Calculations on a surface Ru atom (bonded to 9 Ru, and to N of the adsorbate; 1.2 Å below the adsorbate-free surface's top heavy atom) beside adsorbed atomic N on Ru(0001)-(2×2) with 0.25 ML of O in hcp sites (adsorbate coverage of 0.99 per nm²) with r2SCAN on r2SCAN+rVV10 geometries yield a Bader effective charge of ruthenium in the ground state of 0.27 e and a final-state Bader charge of Ru, including the core-hole charge of -0.06 e.